Simulation summary

Q: What does HSE06 give for a Zn(La)^{0} center in tetragonal La2AgZn4Ge3 (P-4m2) (cell size N_atoms = 30)?
A: The near-Fermi-level density of states (DOS, window half-width ≈ 0.4 eV) is 0.221 states/eV per atom.

Q: What does LAK give for ScNbO4 (I41/a)?
A: The hole conductivity effective mass (directional harmonic mean) is 1.873 m_0.

Task: estimate the B3LYP result for a V(Se)^{0} center in monoclinic Sr4GeSeI2 (P2/m) (cell size N_atoms = 32).
Answer: calculated max. energy gap near EF 1.228 eV and calculated energy gap between occupied and unoccupied states 1.228 eV

Q: What does PBEsol give for the rhombohedral In2CoNiSb2 (11-20) surface (R3m) (8.7 Å slab)?
A: The near-Fermi-level density of states (DOS, window half-width ≈ 0.2 eV) is 0.627 states/eV per atom.